Simulation summary

At the PBEsol level, PdPt2Si4 (R-3m) shows a formation energy from the elements of -0.54 eV per atom.
At the LDA level, H₄₆N₂O₂Si₂₀Zn₂ (P1̄) (remark: doubtful: it includes the strain energy of another functional's geometry) shows a formation energy from the elements of -0.15 eV per atom.
According to PBEsol, Mg₂PtSn (Cmc2₁) has a formation energy from the elements of -0.60 eV per atom.
At the LDA level, BaGeHgSr (P4̄3m) (remark: doubtful: it includes the strain energy of another functional's geometry) shows a formation energy from the elements of -0.53 eV per atom.
At the vdW-DF2 level, Co₃Cu₄Fe₃ (P3m1) (remark: doubtful: it includes the strain energy of another functional's geometry) shows a formation energy from the elements of 0.13 eV per atom.
According to r2SCAN, AlZnZr₂ (Pmmm) has a formation energy from the elements of -0.39 eV per atom.
According to PET-OMat-S (machine-learned potential), La2Nb2C3 (C2/m) has a formation energy from the elements of -0.30 eV per atom.
According to PBEsol, Cd2SiGeO6 (R-3) (R-3 order with 0% unlike pairs) has a formation energy from the elements of -1.81 eV per atom.
At the r2SCAN level, O₇Si₂V₂ (Fd3̄m) shows a formation energy from the elements of -2.81 eV per atom.
At the PET-OMat-S (machine-learned potential) level, Ni₃Te₄ (C2/m) shows a formation energy from the elements of -0.21 eV per atom.
At the PET-OMat-S (machine-learned potential) level, CrN₆Ru₃Ta₂ (C2/m) shows a formation energy from the elements of -0.16 eV per atom.
At the LDA level, Li₇Nb (Fm3̄m) (remark: doubtful: it includes the strain energy of another functional's geometry) shows a formation energy from the elements of 0.44 eV per atom.
According to PBEsol, Al₂CoCu₂Ir (C2/m) (remark: doubtful: the cells may differ in a second way, such as a distortion that only some of them made, so their differences needn't come from the stated change) has a formation energy from the elements of -0.26 eV per atom.
According to HSE06, Al₅Sb₃Se₃ (Pmm2) has a formation energy from the elements of -0.57 eV per atom.
At the WC level, Co₂Ta (Cmmm) (remark: doubtful: it includes the strain energy of another functional's geometry) shows a formation energy from the elements of -0.26 eV per atom.
According to rVV10, C₄H₉PO₄Se (Pc) has a formation energy from the elements of -0.49 eV per atom.
At the GAM level, ordered Ta₀.₅Nb₁.₅RuSi₂ (Cm) (remark: doubtful: it includes the strain energy of another functional's geometry) shows a formation energy from the elements of -1.03 eV per atom.
At the PET-OMAD-S (machine-learned potential) level, Ba₂BiI (R3̄m) shows a formation energy from the elements of -1.37 eV per atom.
At the SevenNet-l3i5 (machine-learned potential) level, V3W2C2N3 (R3m) shows a formation energy from the elements of -0.40 eV per atom.
According to PBEsol, K2Ca2SbBi (P4mm) has a formation energy from the elements of -0.75 eV per atom.
According to PBEsol, ordered Sr₂.₅Ca₀.₅Mg₂ (P4/mmm) has a formation energy from the elements of -0.04 eV per atom.
At the AM05 level, ordered Ga₀.₄Al₀.₆As₀.₈Sb₀.₂ (Imm2) (remark: doubtful: it includes the strain energy of another functional's geometry) shows a formation energy from the elements of -0.29 eV per atom.
According to AM05, AlV₂ (Fmmm) has a formation energy from the elements of -0.15 eV per atom.
At the LDA level, CCrFe₂Sc (P4/mmm) shows a formation energy from the elements of -0.19 eV per atom.